| crystal | system | functional | remark | bond length averaged over the stretching bonds [angstrom] |
|---|---|---|---|---|
| α-cristobalite SiO2(101) surface with 4.9 single silanol groups per nm² | band of the C-H stretch of CH bonded to two O (one mode per cell) at the reacting site after the step O-HfCl3* + HCOOH → O-HfCl2(O2CH)* + HCl (earlier: HfCl4 binds at O-H and loses Cl as HCl), 1.6 nm² surface cell | DFT-PBEsol | another conformer than in r2SCAN+rVV10; the product may have lower forms | 1.108 |